Simulation summary

r2SCAN gives Sc5GeS5 in C2/m a magnetic moment per atom of 0.0 μ_B/atom.